Computed values

r2SCAN+U run on VWO5 (Pnma) finished: volumetric mass density = 5.01 g/cm^3
DFT (r2SCAN) run on TlSbO2 (C2/c) finished: volumetric mass density = 6.75 g/cm^3, energy above the lowest-energy combination of other phases = 6 meV atom⁻¹, crystal binding energy relative to isolated atoms = 3.77 eV/atom
DFT (r2SCAN) run on FeNi2Cu (P4/mmm) finished: volumetric mass density = 8.83 g/cm^3, energy above the lowest-energy combination of other phases = 74 meV atom⁻¹, crystal binding energy relative to isolated atoms = 4.48 eV/atom, electronic DOS g(EF) = 0.58 per eV per atom
r2SCAN+rVV10 run on CoLiK2H6 (Pnnm) finished: volumetric mass density = 2.04 g/cm^3, energy above the lowest-energy combination of other phases = -47 meV atom⁻¹, crystal binding energy relative to isolated atoms = 2.63 eV/atom
r2SCAN+U run on NiPbNa2O4 (P4122) finished: volumetric mass density = 6.64 g/cm^3, energy above the lowest-energy combination of other phases = 20 meV atom⁻¹
r2SCAN+U run on schafarzikite-type NiSb2O4 finished: volumetric mass density = 5.75 g/cm^3, energy above the lowest-energy combination of other phases = -28 meV atom⁻¹
r2SCAN+rVV10 run on ReTaHf4Te4 (Cmmm) finished: volumetric mass density = 11.39 g/cm^3, energy above the lowest-energy combination of other phases = 170 meV atom⁻¹, crystal binding energy relative to isolated atoms = 5.89 eV/atom, electronic DOS g(EF) = 0.53 per eV per atom
optB86b-vdW run on OsTaSb (F-43m) finished: volumetric mass density = 13.75 g/cm^3, energy above the lowest-energy combination of other phases = 23 meV atom⁻¹